Simulation summary

At the r2SCAN+rVV10 level, the 180° domain wall on (110) in tetragonal BaTiO3 (at -0.5% biaxial strain across the polar axis) shows a mean Ba bond length inside a domain of 2.827 Å, a mean Ti bond length inside a domain of 2.002 Å, a d_mean(Ba) at the domain wall of 2.828 Å, a d_mean(Ti) at the domain wall of 2.002 Å, a mean Ba bond length at the transition state for domain-wall motion of 2.828 Å and a mean Ti bond length at the transition state for domain-wall motion of 2.002 Å.

At the r2SCAN+rVV10 level, the perovskite polymorph of BaZrO₃ (epitaxial (001) film, 0% in-plane biaxial strain, I4/mcm symmetry) (remark: not checked against measurements; its symmetry isn't settled) shows a mean Ba–X distance (X = bonded atom) of 2.961 Å, a smallest nearest-neighbor distance around Ba of 2.904 Å, an effective coordination number (ECoN) of Ba of 11.9, a maximum Ba displacement from the ideal position of 0.00 Å, a mean Zr–X distance (X = bonded atom) of 2.099 Å and a smallest nearest-neighbor distance around Zr of 2.098 Å.

According to r2SCAN+rVV10, Ba-doped SrTiO₃ perovskite (1 Ba replacing Sr per 4 f.u.) ((001) film clamped to the lattice of SrRuO3, space group Pm) (remark: not checked against measurements; for one orientation of the dopants) has a mean Ba–X distance (X = bonded atom) of 2.793 Å, a smallest nearest-neighbor distance around Ba of 2.751 Å, an effective coordination number (ECoN) of Ba of 11.9, a maximum Ba displacement from the ideal position of 0.05 Å, a mean Sr–X distance (X = bonded atom) of 2.761 Å and a smallest nearest-neighbor distance around Sr of 2.691 Å.

According to r2SCAN+rVV10, Ba-doped SrTiO₃ perovskite (1 Ba replacing Sr per 4 f.u.) ((001) film clamped to the lattice of SrMoO3, space group Pmm2) (remark: not checked against measurements; for one orientation of the dopants) has a mean Ba–X distance (X = bonded atom) of 2.806 Å, a smallest nearest-neighbor distance around Ba of 2.741 Å, an effective coordination number (ECoN) of Ba of 11.9, a maximum Ba displacement from the ideal position of 0.08 Å, a mean Sr–X distance (X = bonded atom) of 2.769 Å and a smallest nearest-neighbor distance around Sr of 2.677 Å.

At the r2SCAN+rVV10 level, the Ruddlesden–Popper (RP) compound Ba₃Ti₂O₇ (epitaxial (001) film, -2% in-plane biaxial strain, I4/mmm symmetry) (remark: not checked against measurements) shows a mean Ba–X distance (X = bonded atom) of 2.783 Å, a smallest nearest-neighbor distance around Ba of 2.756 Å, an effective coordination number (ECoN) of Ba of 10.0, a maximum Ba displacement from the ideal position of 0.02 Å, a mean Ti–X distance (X = bonded atom) of 1.974 Å and a smallest nearest-neighbor distance around Ti of 1.958 Å.

At the r2SCAN+rVV10 level, the perovskite polymorph of BaSnO₃ (epitaxial (001) film, +1% in-plane biaxial strain, P4/mmm symmetry) (remark: not checked against measurements) shows a mean Ba–X distance (X = bonded atom) of 2.927 Å, a smallest nearest-neighbor distance around Ba of 2.920 Å, an effective coordination number (ECoN) of Ba of 12.0, a maximum Ba displacement from the ideal position of 0.00 Å, a mean Sn–X distance (X = bonded atom) of 2.069 Å and a smallest nearest-neighbor distance around Sn of 2.048 Å.

At the r2SCAN+rVV10 level, perovskite BaTiO₃ with 1 Ga and 1 Nb both substituting for Ti per 8 formula units (lowest-energy configuration in the search, zero-stress geometry, symmetry Cm) (remark: not checked against measurements) shows a mean Ba–X distance (X = bonded atom) of 2.833 Å, a smallest nearest-neighbor distance around Ba of 2.756 Å, an effective coordination number (ECoN) of Ba of 11.9, a maximum Ba displacement from the ideal position of 0.11 Å, a mean Ti–X distance (X = bonded atom) of 1.957 Å and a smallest nearest-neighbor distance around Ti of 1.848 Å.

At the r2SCAN+rVV10 level, BaCeO₃ (4H) (space group P31c, zero stress) (remark: not checked against measurements; the 4H hexagonal cell's phonons weren't tested) shows a mean Ba–X distance (X = bonded atom) of 2.732 Å, an effective coordination number (ECoN) of Ba of 5.3, a mean Ce–X distance (X = bonded atom) of 2.253 Å and an effective coordination number (ECoN) of Ce of 6.

According to r2SCAN+rVV10, rock-salt BaO (stress-free, space group Fm-3m) (remark: not checked against measurements) has a mean Ba–X distance (X = bonded atom) of 2.761 Å and an effective coordination number (ECoN) of Ba of 6.